crystal	symmetry	system	functional	remark	¹¹B Fermi contact term A_iso [MHz]	A_dip(¹¹B) (A∥ = A_iso + 2A_dip) [MHz]	¹¹B quadrupolar coupling constant CQ [MHz]	Voronoi spin population of the atom [electrons]
BN	F-43m	Mn on B's site, charge +1, spin 1/2, about D2d symmetry, nucleus: B with 4 N at 1.56 Å, 5.12 Å from the atom with the most spin, mean of 4 alike	PBEsol on HSE06 geometries	not a gapped ground state in this method	0.45	0.19	-0.08	0.001